DFT results

1. YAlSe3 (R32, rhombohedral), -2% biaxial strain in the (0001) plane: MACE-MPA-0 (machine-learned potential) volume 24.4 Å³ per atom
2. Ba2TiSnO6 (P4/mmm), +1.5% biaxial strain in the (001) plane: LAK theoretical band gap 2.65 eV